DFT results

ordered Sn0.5Ge0.5 (R-3m)
functional: DFT-r2SCAN
E_f: 0.0 eV/atom

SrGa2Si2O8 (P21/c)
functional: DFT-r2SCAN
E_f: -2.8 eV/atom

CeScCdH7 (C2/m)
functional: DFT-r2SCAN
E_f: -0.4 eV/atom

Cu5GaO4 (P21/c)
functional: DFT-r2SCAN
E_f: -0.8 eV/atom

LiMgGe3N5 (P21), no spin
functional: DFT-r2SCAN
E_f: -0.6 eV/atom

InBS3 (C2/c)
functional: r2SCAN+rVV10
E_f: -0.6 eV/atom

Cs3InBi2 (Ibam)
functional: r2SCAN+rVV10
E_f: -0.5 eV/atom

HfNb2O5 (P-1)
functional: DFT-r2SCAN
E_f: -3.0 eV/atom

YRhOsS5 (C2/m)
functional: r2SCAN+rVV10
E_f: -1.0 eV/atom

ordered Ge0.25Si0.75 (C2/m)
functional: DFT-r2SCAN
E_f: 0.0 eV/atom

NbCo2CdP3 (P3m1)
functional: r2SCAN+rVV10
E_f: -0.6 eV/atom

In2GeSe5 (C2221)
functional: r2SCAN+rVV10
E_f: -0.5 eV/atom

MoMnSb2 (Cm)
functional: r2SCAN+rVV10
E_f: -0.1 eV/atom

MgPNS2 (R-3)
functional: r2SCAN+rVV10
E_f: -0.8 eV/atom

Mn3Co2Ge5 (Pmmm)
functional: DFT-r2SCAN
E_f: 0.1 eV/atom

ScF3 (P6322)
functional: DFT-r2SCAN
E_f: -4.2 eV/atom
lab value: ScF3 (Pm-3m): formation enthalpy = -380 kcal/mol, or -4.12 eV/atom (298 K)

Ni2Sc2Te5 (C2/m)
functional: r2SCAN+rVV10
E_f: -0.8 eV/atom

Zr6SnSi2 (P4/mbm)
functional: DFT-r2SCAN
E_f: -0.7 eV/atom

BaZr3O4N2 (Cm)
functional: DFT-r2SCAN
E_f: -2.8 eV/atom

HfV3Al12 (P42/mnm)
functional: DFT-r2SCAN
E_f: -0.3 eV/atom

TiTa2O7 (Pnna)
functional: r2SCAN+rVV10
E_f: -3.2 eV/atom

BaSb2 (P21/c)
functional: DFT-r2SCAN
E_f: -0.8 eV/atom

CaTiVCoCu (P3m1)
functional: DFT-r2SCAN
E_f: -0.1 eV/atom

AgCuFeCrO4 (P2/c)
functional: r2SCAN+U
E_f: -1.5 eV/atom